Simulation summary

SiO<sub>2</sub>(101) (α-cristobalite, single SiOH: 4.9 nm⁻²), C atom (in C2H5Cl3W; bonded to 2 H, C and W) of the adsorbed product of the step O-WCl4* + BEt3 → O-WEtCl3* + BEt2Cl (earlier: WCl5 binds at O-H and loses Cl as HCl), θ = 0.61 nm⁻²; r2SCAN ΔSCF on r2SCAN+rVV10 geometries (remark: not checked against measurements; the product may have lower forms); core-level C 1s binding-energy shift (relative to C bonded to 3 H and C in gaseous BEt3) -0.52 eV; initial-state part of the C 1s shift (relative to C bonded to 3 H and C in gaseous BEt3) 1.05 eV; final-state (screening) part of the C 1s shift (relative to C bonded to 3 H and C in gaseous BEt3) -1.57 eV
amorphous Al2O3 with 7.2 OH per nm², C atom (bonded to 3 H and Si; one of 3 alike) of intact adsorbed SiMe3(OEt), coverage 0.90 per nm²; HSE06 ΔSCF on r2SCAN+rVV10 geometries (remark: not checked against measurements; one small patch, and a learned potential made the glass; the surface is metastable, as it has a lower form); core-level C 1s binding-energy shift (relative to C bonded to 3 H and Si in gaseous SiMe3(OEt)) 0.06 eV